Simulation summary

DFT-PBE gives Ag (Fm-3m) (+3% shear strain between [001] and [110]) (remark: doubtful) a strain energy per atom of 0.738 meV per atom. DFT-PBEsol predicts that B2 ScMg (#221) (remark: without LO-TO splitting) has a highest Γ-point phonon frequency of 265 cm⁻¹. optB88-vdW gives SnGeSSe (#160) ((0001) in-plane biaxial strain of -1.5%) a calculated E_g (direct) of 0.412 eV. DFT-PBEsol gives rubidium silver bismuth chloride (#225) (cell parameters taken from Cs2AgBiCl6) a m_e* of 0.37 m0.